Q: What does r2SCAN meta-GGA give for a Zn atom (bonded to 4 O at 1.87 to 2.09 Å) (the higher in coupling of 2 such) in amorphous gallium zinc oxide with an atomic Ga:Zn ratio of 1:2 (pristine, quenched model 3) (remark: such values missed their lab check; a learned potential made the glass)?
A: The quadrupole coupling C_Q of ⁶⁷Zn is 23.7 MHz and the field-gradient asymmetry η is 0.74.

Q: What does CCSD(T)//ωB97X-D3(BJ) give for the gas-phase formation of BBr2OCH2CH3 and HBr from BBr3 and CH3CH2OH by protonolysis (remark: the same calculation in ωB97M-V missed its lab check on activation energies; its basis overbinds saddles with such heavy atoms, so the barrier is probably too low)?
A: The activation enthalpy at 298 K (from separated reactants, singlet path) is 5.6 kJ/mol.